At the LDA+U level, MgZnHgCl6 (space group Cm) shows a CBM effective mass of 0.46 m_0.
According to r2SCAN, Ni2Al (space group Cmc2_1) has a volume of 12 Å³ per atom.
According to HSE06, NiIrCo2 (space group F222) has a density of states within about 0.4 eV of the Fermi energy of 0.407 states/eV per atom, a DOS spin polarization near E_F of -43.39 % and a largest atomic spin magnetic moment of 2.232 μB.
According to r2SCAN+rVV10, Pb2Sb2O4IBr (space group Pm) has a computed energy band gap of 2.5 eV.
At the PET-OMAD-S (machine-learned potential) level, GeTe3 (space group P4/mmm) shows a volume of 29 Å³ per atom.
According to PET-MAD-S 1.6 (machine-learned potential), BaSrZn2SiGa (space group P3m1) has a polycrystalline shear modulus in the Voigt-Reuss-Hill approximation of 26.85 GPa, a Hill-averaged Young's modulus of 67.32 GPa, a C11 of 86.09 GPa, a C12 of 29.66 GPa, a C13 of 29.68 GPa and a C33 of 63.89 GPa.
According to HSE06, Cs2Te (space group Fm-3m) has a theoretical density of 3.630 g/cc, a mean nearest-neighbour distance of 3.881 Å, a cell parameter a of 8.962 Å and a ⟨d_NN⟩ (Te site, 8-fold coordination) of 3.881 Å. In the lab, Cs2Te (Pnma) shows a density of 4.3 g/cm³ (pycnometric).
At the PBEsol level, GaAlInBP4 (space group Pm) shows a highest phonon frequency at q = 0 for the cell used in the calculation of 670.6 cm-1 and an enthalpy of mixing ΔH_mix from the Pm end members GaAl2BP4 and GaIn2BP4 of -7.885 meV atom⁻¹.